Compound	Case	Theory	Remark	lg(r_net / s⁻¹) per site, competing pathways excluded, T = 150 °C	lg(r_net / s⁻¹) per site, competing pathways excluded, T = 250 °C	lg(r_net / s⁻¹) per site, competing pathways excluded, T = 350 °C	lg(r_net / s⁻¹) per site, competing pathways excluded, T = 450 °C
amorphous SiO₂ with 4.1×10¹⁴ OH/cm²	reaction HCOOH → O2CH* + H* (by O-H scission, opening one of the surface's Si-O bonds), 1.45 nm² periodic slab, gas held at 10 Pa	transition-state theory on r2SCAN+rVV10	this method missed its lab check on sticking probabilities; a lower path may exist; one patch of a glass that a learned potential made; the product can fall back, so it assumes a further step that takes 1 s; the slab has a lower form; with estimated vibrations	-4.9	-4.5	-5.9	-7.1